DFT results

TiNbRu2 (space group Pmma), +1% biaxial strain in the (001) plane by GGA-PBE → longest Ru bond length in the first coordination shell 3.110 Å, relative change in the (001) interplanar spacing -1.010 %
PbTi2SnO6 (space group P4/mmm) by GGA-PBEsol → formation energy -2.36 eV/atom
β-tin nitride (space group P63/m) by GGA-PBE → average volume per atom 17.2 Å³/atom
TaNb4N5 (space group Amm2), under biaxial strain of +0.8% in the (001) plane by GGA-PBEsol → calculated bandgap 0.00 eV
SnSiO4 (space group P2) by PET-MAD-S 1.6+D3(BJ) (machine-learned potential) → average volume per atom 14.5 Å³/atom
Pb2SrCl6 (space group I4/mmm) by LDA → average volume per atom 29.3 Å³/atom
NbSeTe (space group P-6m2), +0.75% shear strain between [11-20] and [0001] by rev-vdW-DF2 → electronic density of states near the Fermi level (within about 0.2 eV) 1.097 states/eV per atom, elastic strain energy 0.031 meV/atom, shearing stress (τ) 0.060 GPa
K2TeOF4 (space group Cmcm), at p = 3 GPa by PBE+D3 → conduction-band effective mass 2.31 m_e
Y2BAlN4 (space group Pmm2) by GGA-PBE → average volume per atom 12.6 Å³/atom
Al2PAs (space group R3m) by MS2 → conduction-band effective mass 0.33 m_e
CaV4O8 (space group R-3m) by GGA-PBE → highest spin moment of any atom 1.215 μB
ScCu2GaO4 (space group P-3m1) by GGA-PBEsol (remark: doubtful) → hole conductivity effective mass (directional harmonic mean) 1.041 m_e
BiSc5Se2Te7, sheet by r²SCAN (remark: doubtful) → electron affinity (EA) 4.92 eV
Ba2HfRuO6 (space group P4/mmm), under biaxial strain of +0.8% in the (001) plane by r²SCAN (remark: not the ground state) → a-axis lattice constant 4.127 Å, unit cell dimension c 8.131 Å, density ρ 7.797 g/cc, mean nearest-neighbor separation 2.198 Å, distance from barium to the closest atom in its first coordination shell 2.848 Å, longest Ba bond length in the first coordination shell 2.946 Å
wurtzite cadmium sulphide (space group P63mc) by GGA-PBE (remark: doubtful) → static dielectric constant ε0 10.1 [measured: static permittivity 9.4]
Cr2PBr2I (space group Pmm2) by r2SCAN+rVV10 → electronic density of states near the Fermi level (within about 0.2 eV) 0.263 states/eV per atom, near-EF spin polarization 100 %, highest spin moment of any atom 3.419 μB
AgIn3 (space group I4/mmm) by SevenNet-l3i5 (machine-learned potential) → average volume per atom 24.6 Å³/atom
Ba2Hf2Bi3Br3 (space group P-6m2) by GGA-PBEsol → electronic density of states near the Fermi level (within about 0.2 eV) 0.392 states/eV per atom
CdHgSSe (space group R3m), +2.4% strain applied along the [0001] axis by HSEsol → calculated minimum direct energy gap 0.622 eV
Sc3TlC (space group Pm-3m) by GGA-PBEsol → B0 106 GPa
MgZnSn2O6 (space group Pmc21) by SevenNet-l3i5+D3(BJ) (machine-learned potential) (remark: without LO-TO splitting) → highest Γ-point phonon frequency 688 cm⁻¹
aluminum antimonide by SevenNet-0 (machine-learned potential) → relative energy (rocksalt phase = 0) -174.6 meV/atom
hercynite (iron aluminate), under biaxial strain of +2.25% in the (001) plane by GGA-PBEsol → magnetization M 0.00 μB/atom
YLu2F9 (space group P-3m1), +3% strain applied along the [11-20] axis by SevenNet-l3i5 (machine-learned potential) → elastic strain energy 4.902 meV/atom, longitudinal stress in uniaxial tension (+) or compression (−) 3.626 GPa